Simulation summary

Within r2SCAN+rVV10, near-interface regular Hf–O bond, a-HfO2 on a-SiO2 (2.1 Å into the amorphous HfO2 from interface 1, total charge 0, reaction: among the atoms of Hf-O + H2O, a step that breaks Hf-O, Hf-O, Hf-O and O-H and forms Hf-O, Hf-O, Hf-O, Hf-O, Hf-O and O-H) (remark: one path at one site in one model; not checked against measurements) is found to have a reaction energy (final less initial state) of 1.43 eV. a regular B-N bond near the interface of h-BN on monolayer MoS2 (1.8 Å into the h-BN from interface 1, total charge 0, reaction: among the atoms of B-N + H2, a step that breaks H-H and forms B-H and N-H) was studied in RPBE (remark: one path at one site in one model; an end point may not be fully relaxed; may include a change elsewhere in the stack; not checked against measurements), where its reaction energy (final less initial state) equals 1.14 eV. near-interface regular Al–O bond, a-Al2O3 on a-InGa3Zn2O8 (0.1 Å into the amorphous InGa3Zn2O8 from interface 1, total charge 0, reaction: among the atoms of Al-O + H2, a step that breaks In-O and H-H and forms In-H, Zn-O and O-H) was studied in r2SCAN+rVV10 (remark: one path at one site in one model; not checked against measurements), where its reaction energy (final less initial state) equals 0.92 eV. an N DB with two Si back bonds near the Si3N4/Al0.25Ga0.75N interfaces on the polar faces (1.8 Å into the amorphous Si3N4 from interface 2, the N face, (000-1), of Al0.25Ga0.75N against Si3N4, total charge 0, reaction: among the atoms of N• + H2, a step that breaks N-H and N-H and forms N-Si, N-H and Si-H) was studied in RPBE (remark: one path at one site in one model; the products have a lower arrangement; not checked against measurements), where its reaction energy (final less initial state) equals 1.63 eV. Within HISS, N-vacancy defect near the interface between Si3N4 and Si(001) (0.3 Å into the amorphous Si3N4 from interface 1, total charge +1, reaction: among the atoms of the N vacancy + H2, a step that breaks H-H and forms Si-H, Si-N and Si-H) (remark: one path at one site in one model; not checked against measurements) is found to have a reaction energy (final less initial state) of -2.54 eV. Si dangling bond back-bonded to two Si and one O near the SiO2/Si(001) interface (1.2 Å into the Si from interface 1, total charge 0, reaction: Si• + HF → Si-F + H) was studied in RPBE (remark: one path at one site in one model; the released atom ends up bonded, not free; not checked against measurements), where its reaction energy (final less initial state) equals -1.01 eV. near-interface regular Hf–O bond, a-HfO2 on a-In3GaZn2O8 (1.7 Å into the amorphous HfO2 from interface 1, total charge 0, reaction: among the atoms of Hf-O + H2, a step that breaks Zn-O and H-H and forms In-H, Zn-O and O-H) was studied in HISS (remark: one path at one site in one model; not checked against measurements), where its reaction energy (final less initial state) equals -0.23 eV. a regular O atom near the interface of amorphous HfO2 on amorphous InGaZnO4 (5.6 Å into the amorphous HfO2 from interface 2, total charge +1, reaction: among the atoms of O-H, a step that breaks O-H and forms Zn-O, Hf-O, Hf-H and O-H) was studied in r2SCAN (remark: one path at one site in one model; not checked against measurements), where its reaction energy (final less initial state) equals -0.43 eV. V_N near the Si3N4/GaN interface on the polar faces of GaN (1.2 Å into the amorphous Si3N4 from interface 1, the Ga face, (0001), of GaN against Si3N4, total charge +2, reaction: H in the N vacancy → the vacancy + H on a nearby anion) was studied in r2SCAN (remark: one path at one site in one model; the products have a lower arrangement; not checked against measurements), where its reaction energy (final less initial state) equals 0.12 eV. a Ge dangling bond (backed by three Ge) near the interface of GeO2 on Ge(001) (1.5 Å into the Ge from interface 2, total charge 0, reaction: Ge• + H2O → Ge-OH + H) was studied in HSE06 (remark: one path at one site in one model; the released atom ends up bonded, not free; an end point may not be fully relaxed; the path dips below its end; not checked against measurements), where its reaction energy (final less initial state) equals 1.05 eV. a trivalent silicon defect (neighbors: 2 Ge + 1 Si) near the interface of Si-lattice-matched strained Si0.75Ge0.25(001) with a HfO2-on-SiO2 dielectric (0.6 Å into the Si0.75Ge0.25 from interface 4, the lower (001) face of Si0.75Ge0.25 against SiO2, total charge 0, reaction: Si-H + NH3 → Si-NH2 + H2) was studied in RPBE (remark: one path at one site in one model; the bonds that change differ from those named; an end point may not be fully relaxed; the path dips below its end; not checked against measurements), where its reaction energy (final less initial state) equals 0.20 eV. Within HSE06, a near-interface As dangling bond back-bonded to one Al, one Ga and one In in Al2O3/As-terminated In0.5Ga0.5As(001) (1.0 Å into the In0.5Ga0.5As from interface 2, the lower As-terminated (001) face of In0.5Ga0.5As against Al2O3, total charge +1, reaction: As-H + H on an anion → bare As + H2) (remark: one path at one site in one model; the bonds that change differ from those named; an end point may not be fully relaxed; the path dips below its start; not checked against measurements) is found to have a reaction energy (final less initial state) of 0.60 eV. a regular Si-O bond near the interface of HfO2/SiO2 on Si(001) (1.7 Å into the amorphous SiO2 from interface 1, the upper (001) face of Si against SiO2, total charge 0, reaction: among the atoms of Si-O + H2, a step that breaks Hf-H and H-H and forms O-H and Si-H) was studied in r2SCAN+rVV10 (remark: one path at one site in one model; not checked against measurements), where its reaction energy (final less initial state) equals 2.02 eV. A Si dangling bond (backed by two Si and one Ge, a model of the Pb1 centre) near the interface of SiO2 on Si0.75Ge0.25(001) with the in-plane lattice parameter of the Si0.75Ge0.25 fixed to that of Si (1.0 Å into the Si0.75Ge0.25 from interface 1, total charge -1, reaction: Si-H + H in a bond of the channel → bare Si + H2) was studied in HISS (remark: one path at one site in one model; the bonds that change differ from those named; the reactants have a lower arrangement; the products have a lower arrangement; the same calculation in HSE06 missed its lab check), where its reaction energy (final less initial state) equals 0.21 eV. Within r2SCAN+rVV10, a C dangling bond (backed by three Si) near the interface of SiO2 on the polar faces of 4H-SiC (0.8 Å into the 4H-SiC from interface 2, the C face, (000-1), of 4H-SiC against SiO2, total charge 0, reaction: among the atoms of C• + HCl, a step that breaks Cl-H and forms Si-Cl and O-H) (remark: one path at one site in one model; not checked against measurements) is found to have a reaction energy (final less initial state) of 1.26 eV. Within HISS, an N DB with three Ga back bonds near the SiO2/GaN interfaces on the polar faces (0.9 Å into the GaN from interface 2, the N face, (000-1), of GaN against SiO2, total charge 0, reaction: N• + H2 → N-H + H) (remark: one path at one site in one model; not checked against measurements) is found to have a reaction energy (final less initial state) of -0.48 eV. Within RPBE, an N dangling bond (backed by three Ga) near the interface of Al2O3 on GaN(0001) (1.1 Å into the GaN from interface 2, the N face, (000-1), of GaN against Al2O3, total charge 0, reaction: N-H → bare N + H on a nearby anion) (remark: one path at one site in one model; the end is hardly a minimum; not checked against measurements) is found to have a reaction energy (final less initial state) of 2.01 eV. a regular Al-O bond near the interface of amorphous Al2O3 on amorphous InGaZn4O7 (1.3 Å into the amorphous Al2O3 from interface 2, total charge 0, reaction: Al-O + H2 → Al-H + H-O) was studied in RPBE (remark: one path at one site in one model; not checked against measurements), where its reaction energy (final less initial state) equals 2.05 eV. an intact Si–O bond close to the interface between amorphous SiO2 and the amorphous InGaZnO4 beneath it (model 2) (0.8 Å into the amorphous SiO2 from interface 2, total charge 0, reaction: Si-O + H2O → Si-OH + H-O) was studied in HSE06 (remark: one path at one site in one model; an end point may not be fully relaxed; the path dips below its end; not checked against measurements), where its reaction energy (final less initial state) equals 0.87 eV. near-interface regular Ga–O bond, a-Al2O3 on a-InGaZnO4 (2.3 Å into the amorphous InGaZnO4 from interface 1, total charge 0, reaction: among the atoms of Ga-O + H2, a step that breaks Ga-O, In-O, In-O, In-O, Zn-O, Zn-O, Zn-O, O-Al and H-H and forms In-O, In-O, Zn-O, Zn-H, Zn-O, O-H and O-Al) was studied in HISS (remark: one path at one site in one model; may include a change elsewhere in the stack; not checked against measurements), where its reaction energy (final less initial state) equals 0.39 eV. Within HSE06, a missing oxygen atom near the interface of o-Hf0.5Zr0.5O2(100) on a-SiO2 (0.3 Å into the orthorhombic Hf0.5Zr0.5O2 from interface 1, total charge +2, reaction: H in the O vacancy + H on a nearby anion → the vacancy + H2) (remark: one path at one site in one model; an end point may not be fully relaxed; the path dips below its end; not checked against measurements) is found to have a reaction energy (final less initial state) of -0.36 eV. Within RPBE, O-vacancy defect near the interface between Si4O5N2 and Si(001) (1.9 Å into the amorphous Si4O5N2 from interface 1, total charge 0, reaction: among the atoms of Si-Si + H2O, a step that breaks Si-Si and O-H and forms Si-H and Si-H) (remark: one path at one site in one model; not checked against measurements) is found to have a reaction energy (final less initial state) of 0.16 eV. a regular Hf-O bond near the interface of HfO2 on Si(001) (1.7 Å into the amorphous HfO2 from interface 1, the upper (001) face of Si against HfO2, total charge 0, reaction: among the atoms of Hf-O + H2, a step that breaks Si-O and H-H and forms Si-H, O-Hf and O-H) was studied in r2SCAN+rVV10 (remark: one path at one site in one model; an end point may not be fully relaxed; the path dips below its start; not checked against measurements), where its reaction energy (final less initial state) equals 1.36 eV. Within HISS, an O vacancy near the interface of amorphous HfO2 on amorphous InGaZn4O7 (0.8 Å into the amorphous HfO2 from interface 2, total charge +2, reaction: H in the O vacancy + H on a nearby anion → the vacancy + H2) (remark: one path at one site in one model; the reactants have a lower arrangement; the products have a lower arrangement; not checked against measurements) is found to have a reaction energy (final less initial state) of 0.14 eV.